DFT results

an unsupported w-GaN(0001) film (P6_3mc, 6 cation layers) (2 by 2 cell, the positive face taking up 4 F⁻ and the negative face the same number of H⁺ for every 35 Å²) was studied in r²SCAN+rVV10 (remark: not checked against measurements; the relaxation didn't fully converge), where its average nearest-neighbour bond length in cation plane 1 starting from the polarisation's positive face equals 2.030 Å, its average nearest-neighbour bond length in cation plane 2 starting from the polarisation's positive face equals 1.949 Å, its average nearest-neighbour bond length in cation plane 3 starting from the polarisation's positive face equals 1.950 Å, its average nearest-neighbour bond length in cation plane 4 starting from the polarisation's positive face equals 1.950 Å, its average nearest-neighbour bond length in cation plane 5 starting from the polarisation's positive face equals 1.952 Å and its average nearest-neighbour bond length in cation plane 6 starting from the polarisation's positive face equals 1.939 Å.